Task: estimate the the Boltzmann equation for a metal (on r2SCAN's electron-phonon coupling, with PBEsol's spin-orbit correction) result for Te4 Y3 (space group Cmmm).
Answer: electron mean free path λ (300 K) 10.1 nm, phonon-limited electrical resistivity at 300 K 33.11 micro-ohm cm, r2SCAN square-wire resistivity ρ (w = 8 nm, T = 300 K, any SOC correction included) 60.1 micro-ohm cm, Drude momentum relaxation time of electrons at 300 K in r2SCAN, with any spin-orbit coupling correction included 14.1 fs, ρ_max/ρ_min over directions (r2SCAN, SOC-corrected where applicable) 1.05 and ρph(300 K) along the best-conducting direction (r2SCAN, SOC-corrected where applicable) 32.29 micro-ohm cm

Task: estimate the phonons alone in PBEsol, at 300 K result for Ba2 Bi3 (space group Immm).
Answer: electron mean free path λ (300 K) 3.8 nm

Q: What does phonons alone in PBEsol, at 300 K give for rocksalt HfC?
A: The electron mean free path λ (300 K) is 24.2 nm.

Task: estimate the phonons alone in PBEsol, at 300 K result for N1 Ti1.
Answer: electron mean free path λ (300 K) 4.5 nm

Task: estimate the phonons alone in PBEsol, at 300 K result for Bi2 La3 Te1 (space group Immm).
Answer: electron mean free path λ (300 K) 10.7 nm

Q: What does phonons alone in PBEsol, at 300 K give for In1 Mg1 Y1 (space group P-62m)?
A: The electron mean free path λ (300 K) is 21.46 nm.

Task: estimate the phonons alone in r2SCAN, at 300 K result for Zr2TiC3 (space group P-3m1).
Answer: electron mean free path λ (300 K) 18.4 nm and r2SCAN electron-phonon resistivity at 300 K, SOC-corrected where applicable 17.46 micro-ohm cm

Task: estimate the phonons alone in PBEsol, at 300 K result for Ir1 Sc1 Si1 (space group Pnma).
Answer: electron mean free path λ (300 K) 5.8 nm

Task: estimate the the Boltzmann equation for a metal (on r2SCAN's electron-phonon coupling, with PBEsol's spin-orbit correction) result for W (space group Pm-3n).
Answer: electron mean free path λ (300 K) 9.9 nm, phonon-limited electrical resistivity at 300 K 26.36 micro-ohm cm, r2SCAN square-wire resistivity ρ (w = 8 nm, T = 300 K, any SOC correction included) 53.0 micro-ohm cm, Drude momentum relaxation time of electrons at 300 K in r2SCAN, with any spin-orbit coupling correction included 17.9 fs, ρ_max/ρ_min over directions (r2SCAN, SOC-corrected where applicable) 1.00 and ρph(300 K) along the best-conducting direction (r2SCAN, SOC-corrected where applicable) 26.36 micro-ohm cm
In experiments on W (Pm-3n), the resistivity is 200 μΩ cm (β-W (A15), metastable phase stabilised by small amounts of oxygen).

Q: What does phonons alone in PBEsol, at 300 K give for ThGe2 (space group Cmmm)?
A: The electron mean free path λ (300 K) is 6.9 nm.

Task: estimate the phonons alone in PBEsol, at 300 K result for B1 Ge2 Ir3 Sc3 (space group P-62m).
Answer: electron mean free path λ (300 K) 5.7 nm

Q: What does phonons alone in r2SCAN, at 300 K give for Bi2 In5 Te1 (space group Cm)?
A: The electron mean free path λ (300 K) is 3.52 nm.

Task: estimate the phonons alone in r2SCAN, at 300 K result for Ca2 In1 Pd2 (space group C2/c).
Answer: electron mean free path λ (300 K) 17.8 nm and r2SCAN electron-phonon resistivity at 300 K, SOC-corrected where applicable 20.05 micro-ohm cm

Q: What does phonons alone in PBEsol, at 300 K give for N4 Sc3 Zr2 (space group C2/m)?
A: The electron mean free path λ (300 K) is 7.1 nm.

Task: estimate the phonons alone in PBEsol, at 300 K result for Al4 La1 Y1 (space group F-43m).
Answer: electron mean free path λ (300 K) 3.0 nm

Q: What does phonons alone in PBEsol, at 300 K give for LiBa2Rh (space group R3m)?
A: The electron mean free path λ (300 K) is 9.1 nm.